Task: estimate the r2SCAN+rVV10 result for the reaction O-H* + HfCp(NMe2)3 → O-Hf(C5H5)(NMe2)2* + HNMe2 (HfCp(NMe2)3 = (cyclopentadienyl)tris(dimethylamido)hafnium) at a full inhibitor layer of acetic acid (bound by AcOH + OH* → C2H3O2* + H2O; 3.4 per nm²) on amorphous SiO2 with 4.1 OH/nm² (1.45 nm² periodic slab model) (remark: not checked against measurements; an unconfirmed saddle; one patch of a glass that a learned potential made; the slab has a lower form).
Answer: saddle-point energy relative to the isolated reactants -0.26 eV, activation barrier relative to the adsorbed state 0.53 eV and change in transition-state energy on inhibition, inhibited minus uninhibited, most favourable site on each surface 1.34 eV